Crystal, Space group, Method, Result
Zr4C2NO, No. 166, SevenNet-l3i5 (machine-learned potential), elastic constant C44 87.78 GPa; polycrystalline Poisson's ratio ν (Hill average) 0.307; longitudinal acoustic velocity (polycrystalline average) 7.096 km s⁻¹; shear sound speed (polycrystalline) 3.746 km s⁻¹; Debye characteristic temperature from elastic data 531.7 K
Fe2NiPb, No. 123, PET-OMat-S (machine-learned potential), elastic constant C44 53.47 GPa; polycrystalline Poisson's ratio ν (Hill average) 0.329